Simulation summary

[rev-vdW-DF2] 0°-aligned MoS2/MoS2 bilayer (bottom layer AbA, top layer BcB), under a normal load of 2 GPa, stacking sequence read from the bottom, uppercase = anion (remark: not checked against measurements): potential step ΔV (upper minus lower vacuum) = -91.1 mV, interlayer shear frequency ωS in the rigid-layer model = 29.6 cm⁻¹, LB mode frequency (rigid-layer approximation) = 49.6 cm⁻¹, energy spacing between the highest and second-highest valence bands at K = 101 meV, difference in mean electrostatic potential at the atomic sites (upper layer minus lower) = -88.3 mV
[optB86b-vdW] antiparallel bilayer of Bi2Se3 on InSe in AbbA CbAcB stacking, sites labeled bottom to top, uppercase for anions and lowercase for cations, strained to the same lattice parameter (remark: not checked against measurements): potential step ΔV (upper minus lower vacuum) = -2.0 mV, interlayer shear frequency ωS in the rigid-layer model = 14.3 cm⁻¹, LB mode frequency (rigid-layer approximation) = 20.9 cm⁻¹
[rev-vdW-DF2] antiparallel bilayer of CdI2-type ZnCl2 on H-MoTe2 midway between AbA BaC and AbA CbA stacking, sites labeled bottom to top, uppercase for anions and lowercase for cations, strained to the same lattice parameter (remark: not checked against measurements): potential step ΔV (upper minus lower vacuum) = 116.0 mV
[HSE06-D3(BJ) on r2SCAN+rVV10 geometries] AbA BaB AbA-stacked WSe2/MoSe2/WSe2 heterotrilayer, sites labeled bottom to top, uppercase for anions and lowercase for cations, strained to the same lattice parameter (remark: not checked against measurements): potential step ΔV (upper minus lower vacuum) = 0.0 mV, out-of-plane 2D polarisation (positive upwards) = 0.000 pC/m
[HSE06-D3(BJ) on r2SCAN+rVV10 geometries] α-In2Se3/α-In2Se3 bilayer (top layer fourfold side down, bottom layer fourfold side up, stacking AcBbA BcCaB), under a normal load of 4 GPa, stacking sequence read from the bottom, uppercase = anion (remark: not checked against measurements; a layer's own planes slip at some shifts, so it may keep its form only by symmetry): potential step ΔV (upper minus lower vacuum) = 0.1 mV
[rev-vdW-DF2] bilayer of α-In2Se3-type Ga2Se3 (fourfold side down) midway between AbBcA BaAcB and AbBcA CbBaC stacking, bottom-up stacking notation, uppercase anions (remark: not checked against measurements; rough, as the gap is nearly or fully closed): potential step ΔV (upper minus lower vacuum) = -1963.0 mV
[HSE06-D3(BJ) on r2SCAN+rVV10 geometries] few-layer MoSe2 (N = 5, stacking order AbA BcB AbA BcB AbA), bottom-up stacking notation, uppercase anions (remark: not checked against measurements): potential step ΔV (upper minus lower vacuum) = 0.0 mV, out-of-plane 2D polarisation (positive upwards) = 0.000 pC/m
[HSE06-D3(BJ) on r2SCAN+rVV10 geometries] monolayer H-MoSTe (S-Mo-Te from bottom to top) on monolayer WSe2 with AbA CaC stacking, sites labeled bottom to top, uppercase for anions and lowercase for cations, strained to the same lattice parameter (remark: not checked against measurements): potential step ΔV (upper minus lower vacuum) = 1569.3 mV